Simulation summary

r²SCAN+SOC gives a Ga-on-Hg substitution (site 1 of 3) in Cd<sub>5</sub>Hg<sub>3</sub>Se<sub>4</sub>Te<sub>4</sub> (Pm) (substituted fraction x = 1/6) (remark: doubtful: it includes the strain energy of another functional's geometry) a ΔE<sub>sub</sub> of 0.03 eV. DD-RSH-CAM gives Bi4V2O11 (P-1) a calculated largest E<sub>g</sub> near the Fermi energy of 4.385 eV and a calculated energy separation between the highest filled and lowest empty states of 4.385 eV. DFT (LDA) predicts that VPd<sub>3</sub> (Pm-3m) has a magnetic moment of 0.30 μ_B/atom. r²SCAN+SOC gives Na substituting for Sr in Ba2SrTaO6 (P21/c) (1 in 4) (remark: doubtful: it includes the strain energy of another functional's geometry) a ΔE<sub>sub</sub> of 4.60 eV.